Calculated properties

r2SCAN+rVV10 predicts that Ge4 Hf1 Mo1 Ni2 in No. 99 has a calculated bandgap of 0.00 eV.

HSE06 gives Al1 Ga2 In2 N5 in No. 160 a calculated bandgap of 1.61 eV.

In the lab, LiNbO3 (R3c) shows an optical gap of 3.7 eV (298 K). TASK predicts that ilmenite-type LN has a calculated bandgap of 5.03 eV.

PBEsol+D3 gives Ga2 Mg2 S3 Te2 in No. 164 a calculated bandgap of 1.41 eV.

r2SCAN+SOC gives BaSr3Ni4Si4 in I4mm a calculated bandgap of 0.00 eV.

mBEEF gives Cu6 Sb1 Sn1 in No. 225 a calculated bandgap of 0.00 eV.

vdW-DF-C09 gives Pt1 Si2 in No. 225 a calculated bandgap of 0.00 eV.

vdW-DF-C09 predicts that As3 B4 Ga2 Sb3 in No. 156 has a calculated bandgap of 0.30 eV.

As measured, unstrained SnS2 (P-3m1) has a band gap of 2.2 eV (298 K, direct). rVV10 predicts that tin(IV) sulfide in No. 166 (under biaxial strain of -0.8% in the (0001) plane) has a calculated bandgap of 1.06 eV.

r2SCAN+D3(BJ) predicts that HfZr2S2Se4 in P3m1 (-0.75% biaxial strain in the (0001) plane) has a calculated bandgap of 0.51 eV.

HSEsol gives As1 Cu1 F1 Sr1 in No. 129 ([100], [001] shear strain component = +1.12%) a calculated bandgap of 0.00 eV.

rVV10 gives TiWS2Te2 in P-6m2 (-1% uniaxial strain along [11-20]) a calculated bandgap of 0.00 eV.

HSE06 gives Ba1 Li2 O2 in No. 164 a calculated bandgap of 4.61 eV.

HISS predicts that Al1 Ba2 Si3 in No. 44 (in the Ca2AlSi3 lattice) has a calculated bandgap of 0.00 eV.

HSE06 gives Al2 As1 In2 P3 in No. 156 a calculated bandgap of 2.16 eV.

HISS+SOC gives Al1 Ca1 Mg1 Zn1 in No. 216 (at a pressure of 1.5 GPa) a calculated bandgap of 0.00 eV.

HSE06 predicts that CuAl2-type In2Cu in No. 140 ([001], [100] shear strain component = +1.5%) has a calculated bandgap of 0.00 eV.

r2SCAN+rVV10 predicts that SrCaGe2Se4 in P2/m (+2.4% biaxial strain in the (001) plane, other dimensions held) has a calculated bandgap of 1.55 eV.

HSE03 gives LaLiAuAg in R3m a calculated bandgap of 0.00 eV.

PBEsol gives MgCN2 in P63/mmc (+2.25% shear strain between [1-100] and [0001]) a calculated bandgap of 3.56 eV.

r2SCAN+SOC predicts that N1 V1 Zr1 in No. 156 has a calculated bandgap of 0.00 eV.

HLE16 gives Ag1 As1 O4 Zn1 in No. 82 a calculated bandgap of 3.19 eV.

N12-SX gives Al1 As3 In3 Sb1 in No. 25 a calculated bandgap of 0.59 eV.

GW (G0W0@r2SCAN) predicts that SnHf2SiO8 in Cmmm (on the lattice of SnGe2SiO8) has a calculated bandgap of 4.66 eV.